{"compound": "In2GaAlS6 (indium gallium aluminum sulfide)", "space_group": "P-6m2, no. 187", "system": "under 2 GPa", "method": "PBE", "volume [A^3/atom]": 20.9}
{"compound": "In3GaP3Sb", "space_group": "Pm, no. 6", "system": "uniaxially strained by +1% along [010]", "method": "PET-MAD-S 1.6 (machine-learned potential)", "volume [A^3/atom]": 26.5}
{"compound": "Sr2ZrTiO6 (strontium zirconium titanium oxide)", "space_group": "P4mm, no. 99", "method": "SevenNet-0 (machine-learned potential)", "energy difference ΔE with respect to the Pmm2 phase [meV/atom]": 5.95}
{"compound": "NaSrNiO3 (sodium strontium nickel oxide)", "space_group": "Cmce, no. 64", "method": "r²SCAN", "net spin moment [μB per atom]": 0.00}